[LDA (CP2K, unrelaxed, basis: double-ζ polarised, f shell: True, transmission mesh ang: 130)] Ru (112̄4) grain boundary: specific resistance AR = 0.769 fΩ m²
[r2SCAN (CP2K, on a learned potential's structure, mesh ang: 28, transmission mesh ang: 130)] Σ27(115) Rh GB with B_i in cavity 1: specific resistance AR = 0.422 fΩ m²
[r2SCAN (our DFT code, on a learned potential's structure)] a Σ17(530) grain boundary in Cu, second form, with O in hole 1: specific resistance AR = 0.502 fΩ m²
[r2SCAN (our DFT code, on a learned potential's structure)] Ru (112̄3) grain boundary with substitutional C at the tight site: specific resistance AR = 0.777 fΩ m²
[LDA (CP2K, on a learned potential's structure, mesh ang: 28, transmission mesh ang: 130)] Cu Σ5(310) GB with a vacancy at its small-volume site (2× supercell): specific resistance AR = 0.17 fΩ m²
[r2SCAN (our DFT code)] a Σ9(221) grain boundary in Co with P in hole 1 and F for its tight atom, in a 2-fold cell: specific resistance AR = 0.985 fΩ m²
[r2SCAN (CP2K, on a learned potential's structure, mesh ang: 28, transmission mesh ang: 130)] Σ = 11 (332) boundary in tungsten with Si replacing the host atom at its most spacious site plus interstitials B at position 2 and N at position 3: specific resistance AR = 2.091 fΩ m²
[r2SCAN (our DFT code, on a learned potential's structure, transmission mesh ang: 130)] Σ27(115) grain boundary in Cu with its roomy atom taken out and S for its tight atom, in a 2-fold cell: specific resistance AR = 0.507 fΩ m²